Crystal  Symmetry  Method  Remark  Formation energy from the elements [eV per atom]
SrLa2HfO6  R3  MACE-MPA-0 (machine-learned potential)  -  -3.52
TaGaBa2O6  P4/mmm  SCAN  doubtful: it includes the strain energy of another functional's geometry  -3.02
Rh3P3I5Cl  P31m  MACE-MPA-0+D3(BJ) (machine-learned potential)  -  -0.59
AuRhLa2  Amm2  revTPSS  doubtful: it includes the strain energy of another functional's geometry  -0.65
cubic perovskite VCsF3  -  PBEsol+D3(BJ)-ATM  -  -2.59
PtPdSr2Ge6  Amm2  DFT-LDA  doubtful: it includes the strain energy of another functional's geometry  -0.67
Al3In5Sb8  Cm  hybrid DFT (HSE06)  -  -0.24
NbTa3Pt4  I4/mmm  DFT (PBEsol)  -  -0.67